crystal  space group  functional  bulk elastic modulus [GPa]
Ti4Hf3C3N4  I4mm  PET-MAD-S 1.6 (machine-learned potential)  238
GaB5N6  P-62m  vdW-DF3-opt2  131
Fe3Ni4  Immm  EAM (force field)  251
CaAs2  P21/m  r2SCAN  51
Ti2TaMo3  P4mm  PET-OMAD-S (machine-learned potential)  172
ScPd2Ga  P6_3/mmc  PBEsol  137
NbMoCr2C2  P4mm  PBEsol  288
TiNbMnRu  F-43m  PBEsol  235